First-principles data

Task: estimate the r2SCAN meta-GGA result for BaPt2AlSn (P2_1/m, No. 11).
Answer: imaginary part of the interband dielectric function at 3 eV 8.5 and imaginary part of the interband dielectric function at 5 eV 6.5

Q: What does HSE06 hybrid DFT give for C22H18CdN8O8 (P-1)?
A: The calculated smallest direct gap is 3.77 eV and the calculated Eg^SOC is 3.76 eV.